Within harmonic transition-state theory on optB88-vdW//rev-vdW-DF2, the reaction HCOOH* → HCOO* + H* on Ru(0001) precovered with 1.3 hfac per nm² (1.59 nm² cell, hfac: hexafluoroacetylacetonate) (remark: the same calculation in rev-vdW-DF2 missed its lab check on clean surfaces' barriers; an adsorbed state may be short-lived) is found to have a log10(kf/s⁻¹) at 200 °C of 9.0, a log10(kf/s⁻¹) at 300 °C of 9.8 and a log10(kf/s⁻¹) at 400 °C of 10.3.
the reaction Rh(MeCp)* → Rh(cyclo[C(CH2)CHCHCHCH])* + H* on Rh(211) precovered with 5.6 O per nm² (1.07 nm² of surface per periodic cell) was studied in harmonic transition-state theory on optB88-vdW//rev-vdW-DF2 (remark: the same calculation in rev-vdW-DF2 missed its lab check on clean surfaces' barriers; the search may have missed a lower arrangement of the layer), where its log10(kf/s⁻¹) at 200 °C equals 3.8, its log10(kf/s⁻¹) at 300 °C equals 5.3, its log10(kf/s⁻¹) at 400 °C equals 6.3 and its base-10 logarithm of the per-site reverse rate constant in s⁻¹ at 300 °C and unit coverages equals 4.7.
Within harmonic transition-state theory on RPBE//rev-vdW-DF2, the reaction CH3OH* → CH2OH* + H* on Mo(110) precovered with 8.9 Cl per nm² (1.12 nm² cell) (remark: the layer rearranges into a higher form than its reference, and a lower one may exist; the reactant is unbound in this method, so this means little) is found to have a log10(kf/s⁻¹) at 200 °C of -12.9, a log10(kf/s⁻¹) at 300 °C of -8.8 and a log10(kf/s⁻¹) at 400 °C of -6.0.
the reaction Ir(MeCp)(chd)* + O* → Ir(cyclo[CH2CHCHCHCHCH])(MeCp)* + OH* on Ir(211) precovered with 7.7 O per nm² (1.82 nm² cell, chd: 1,3-cyclohexadiene) was studied in harmonic transition-state theory on RPBE//rev-vdW-DF2 (remark: an adsorbate's ring lies on the surface, and has nearly left its metal; an adsorbed state may be short-lived; the barrier may be far too high, as the path may not begin at the reactant's lowest pose; may be too fast, as any rise to the separated fragments isn't counted), where its log10 k_fwd (s⁻¹ per site, unit coverages) at 200 °C equals -11.9, its log10 k_fwd (s⁻¹ per site, unit coverages) at 300 °C equals -7.8 and its log10 k_fwd (s⁻¹ per site, unit coverages) at 400 °C equals -5.0.